1. amorphous InGaZnO_x (In/Ga/Zn molar ratio 3/1/2), In atom (bonded to 6 O; to 5 O without the defect; 3.27 Å from the defect) at interstitial H (charge -1; as H on metal; nearest metals Ga at 1.6 Å, Zn at 2.1 Å, In at 3.1 Å, Zn at 3.2 Å and In at 3.3 Å): r2SCAN meta-GGA (remark: such values missed their lab check, which had only other elements; a learned potential made the glass; usually not the lowest form at this charge; includes a lasting rearrangement of the glass) C_Q (e²qQ/h) of ¹¹⁵In -165 MHz, electric field gradient asymmetry parameter 0.72
2. free-standing (101) slab of tetragonal (P42/nmc) ZrO2 with 6 cation layers, indexed on a 3.6 × 3.6 × 5.2 Å cell, bare, doped with 1 Si for Zr per 45 Å² cell, dopants in the middle layers: r2SCAN on r2SCAN+rVV10 geometries (remark: not checked against measurements) ΔE_sol (reactant α-cristobalite, product m-ZrO2) 0.965 eV per Si, vacuum-level step change abs(ΔE_vac(doped) − ΔE_vac(undoped)) 0.09 eV
3. otherwise H-terminated Si(110), reaction InCl3(g) → InCl2* + Cl* (dissociative adsorption) at two bonded surface atoms (bare Si and bare Si), 1.25 nm² cell: r2SCAN+rVV10 zero-point correction to ΔE_rxn, from the separated reactants to the product 0.05 eV
4. B- and P-doped silica glass with B:P:Si = 3:2:14 (simulated as Si28B6P4O75), one Kr atom: r2SCAN on r2SCAN+rVV10 geometries (remark: not checked against measurements; the glass is a bond-switching model) solution energy at the most stable site (relative to the free gas, negative if bound, median of 5 cells) 0.02 eV
5. reaction Mo(N(CH3)2)4* + O* → Mo(CH3NCH2)(N(CH3)2)3* + OH* on Mo(110) precovered with 9.1 O per nm², 1.75 nm² cell: rev-vdW-DF2 (remark: this method missed its lab check on clean surfaces' barriers) E_act vs. separately adsorbed reactants 1.15 eV
6. free-standing (101) slab of tetragonal (P42/nmc) Hf0.5Zr0.5O2 with 5 cation layers, indexed on a 3.6 × 3.6 × 5.2 Å cell, Hf and Zr in alternate planes, with 2 × (O replaced by NH) on each face per 45 Å² cell: LDA on r2SCAN+rVV10 geometries (remark: not checked against measurements; sensitive to the arrangement of H) unsigned vacuum potential jump ΔV_vac between opposite faces 0.03 eV
7. the gas-phase reaction Si(CH3)3(NHSi(CH3)3) + B(OH)(OSiH3)2 → Si(CH3)3(OB(OSiH3)2) + Si(CH3)3(NH2), second reactant: a molecular model of boron's hydroxyl; surface modeled: silica: transition-state theory with Eckart tunneling on ωB97M-V//ωB97X-D3(BJ) (remark: not checked against measurements) log10 of the bimolecular rate constant in cm³/(molecule·s) at 100 °C (high-pressure limit) -27.2, log10 of the bimolecular rate constant in cm³/(molecule·s) at 200 °C (high-pressure limit) -25.0, log10 of the bimolecular rate constant in cm³/(molecule·s) at 300 °C (high-pressure limit) -23.6, log10 of the bimolecular rate constant in cm³/(molecule·s) at 400 °C (high-pressure limit) -22.6
8. Mg + V system (two neutral atoms in free space), lowest electronic state found, head-on collision, by centre-of-mass energy: scalar-relativistic CCSD(T) (remark: not checked against measurements) distance of closest approach at 3000 eV 0.2681 Å
9. gas-phase reaction CBr3 → CBr2 + Br: a collision-limit estimate on PBE0-D3(BJ) (remark: not checked against measurements) upper-limit estimate of log10(k∞ / s⁻¹) at T = 200 °C -10.7, upper-limit estimate of log10(k∞ / s⁻¹) at T = 300 °C -6.0, upper-limit estimate of log10(k∞ / s⁻¹) at T = 400 °C -2.7
10. interstitial H in amorphous In-Ga-Zn oxide (In:Ga:Zn = 1:2:1), mean over samples: HSE06 hybrid DFT (remark: a learned potential made the glass; not checked against measurements; the RPA puts such levels lower in energy) E_CBM − ε(+1/-1) for the lowest-energy site at each q (hydride only at q = -1) -0.65 eV, thermodynamic (+1/-1) level measured downwards from the conduction band minimum, with the site optimized separately for each charge state -0.43 eV
11. rutile SnO2 (P42/mnm), Ca on Sn's site: DD-RSH-CAM (remark: the host's gap may be too wide) (-/0) level relative to the valence band maximum 2.11 eV, (-/0) level's depth below the conduction band minimum 2.03 eV, (2-/-) level relative to the valence band maximum 2.41 eV, (2-/-) level's depth below the conduction band minimum 1.73 eV
12. Hf0.5Zr0.5O2/SiO2 on a (001)-oriented silicon substrate, O atom (bonded to 2 Zr at 2.03 to 2.09 Å and 1 Hf at 2.12 Å; 4.1 Å into the amorphous Hf0.5Zr0.5O2 from the SiO2/Hf0.5Zr0.5O2 interface nearest the channel's upper face) in a stack: HSE06 hybrid DFT (remark: one small model of the interface) O IAO charge (ground state) -0.77 e
13. Si adatom on Ni/Si-terminated fluorite NiSi2(331), ideal cut, lowest-energy termination: r2SCAN meta-GGA (remark: not checked against measurements; this ideal face wouldn't be stable in equilibrium) Vineyard prefactor for hopping along [-110] 3.5 THz, imaginary frequency of the transition state for diffusion along [-110] (absolute value) 3.7 THz
14. Cl + Rh system (two neutral atoms in free space), lowest electronic state found, relative to the separate atoms: scalar-relativistic CCSD(T) (remark: not checked against measurements) interatomic potential energy U(r) at r = 1.3 Å 23.67 eV, interatomic potential energy U(r) at r = 1.4 Å 13.70 eV, interatomic potential energy U(r) at r = 1.5 Å 7.228 eV, interatomic potential energy U(r) at r = 1.6 Å 3.036 eV, interatomic potential energy U(r) at r = 1.8 Å -1.337 eV, interatomic potential energy U(r) at r = 2 Å -2.908 eV
15. antipolar orthorhombic ZrO2 (Pbca) with 6.25 cat.% Gd, 3.12 cat.% Ge and charge-compensating oxygen vacancies (1.56% of O sites), stress-free, one quasi-random Zr29Gd2GeO63 cell: r2SCAN+rVV10 effective CN of O 3.3, average bond distance of O to its bonded neighbors 2.136 Å
16. Gd,Ce-codoped t-Hf0.5Zr0.5O2 (P42/nmc) with 12.5% Gd and 6.25% Ce on the cation sublattice and 3.12% of O sites vacant for charge compensation, stress-free, one quasi-random Hf13Zr13Gd4Ce2O62 cell: r2SCAN+rVV10 (remark: not checked against measurements; the tetragonal cell is distorted, and is tetragonal only on average; nearer to cubic than to tetragonal) bulk modulus K (VRH) 212 GPa, G_VRH 86 GPa